First-principles data

Q: What does DFT-r2SCAN give for In2Ru3Nb2 (R-3m, rhombohedral)?
A: The interband imaginary permittivity ε″ at 3 eV is 30 and the interband imaginary permittivity ε″ at 5 eV is 12.

Task: estimate the r2SCAN+rVV10 result for Y6Ge3TeS2 (C2/m).
Answer: interband imaginary permittivity ε″ at 0.5 eV 15, interband imaginary permittivity ε″ at 0.75 eV 14, interband imaginary permittivity ε″ at 1 eV 14, interband imaginary permittivity ε″ at 1.25 eV 14, interband imaginary permittivity ε″ at 1.5 eV 12 and interband imaginary permittivity ε″ at 2 eV 9.9

Q: What does DFT-r2SCAN give for ZnRu3Y4 (P4/mmm, tetragonal)?
A: The interband imaginary permittivity ε″ at 0.5 eV is 76, the interband imaginary permittivity ε″ at 0.75 eV is 55, the interband imaginary permittivity ε″ at 1 eV is 29, the interband imaginary permittivity ε″ at 1.25 eV is 21, the interband imaginary permittivity ε″ at 1.5 eV is 19 and the interband imaginary permittivity ε″ at 2 eV is 16.

Q: What does DFT-r2SCAN give for CuNi3Y2Ge4 (P-4m2, tetragonal)?
A: The interband imaginary permittivity ε″ at 3 eV is 10 and the interband imaginary permittivity ε″ at 5 eV is 9.7.

Q: What does DFT-r2SCAN give for MgCa2Sr (P4mm, tetragonal)?
A: The interband imaginary permittivity ε″ at 3 eV is 3.5 and the interband imaginary permittivity ε″ at 5 eV is 2.3.

Task: estimate the DFT-r2SCAN result for Ga2SrGe2 (P-3m1, trigonal).
Answer: interband imaginary permittivity ε″ at 3 eV 26 and interband imaginary permittivity ε″ at 5 eV 10

Q: What does DFT-r2SCAN give for IrTiSr (P4/nmm, tetragonal)?
A: The interband imaginary permittivity ε″ at 0.5 eV is 22, the interband imaginary permittivity ε″ at 0.75 eV is 16, the interband imaginary permittivity ε″ at 1 eV is 15, the interband imaginary permittivity ε″ at 1.25 eV is 21, the interband imaginary permittivity ε″ at 1.5 eV is 20 and the interband imaginary permittivity ε″ at 2 eV is 16.

Q: What does r2SCAN+rVV10 give for La3GeTe2 (Immm)?
A: The interband imaginary permittivity ε″ at 3 eV is 7.4 and the interband imaginary permittivity ε″ at 5 eV is 9.9.